Computed values

r²SCAN with semicore states predicts that an O atom (bonded to 2 Ga and 1 Zn at 1.83 to 1.99 Å) in InGaZnO4 (amorphous, low density, 5.53 g/cm³) (defect-free, quenched sample 4) (remark: such values missed their lab check; a learned potential made the glass) has a C_Q (e²qQ/h) of ¹⁷O of 5.70 MHz.